Computed values

| Crystal | Case | Theory | Remark | Fermi-level-independent charge state in the band gap of amorphous In3GaZn2O8 [e] |
|---|---|---|---|---|
| vacant O site near the boundary between non-crystalline Al2O3 and non-crystalline In3GaZn2O8 | 0.6 Å from interface 2 on the amorphous In3GaZn2O8 side | HISS | one site in one model; shallow levels aren't counted; a lower structure may be missing | 2 |
| interstitial H near the a-HfO2/a-In3GaZn2O8 interface | distance to interface 2 = 7.0 Å, in a-In3GaZn2O8, CN(O) = 1 at q = +1, CN(In) = 2 at q = -1 | DFT-HSE06 | one site in one model; shallow levels aren't counted | 1 |